Calculated properties

We ran DFT (r2SCAN) on NbSn3S7Se [R3m] and found that its density of states within about 0.4 eV of the Fermi energy is 0.311 states/eV per atom.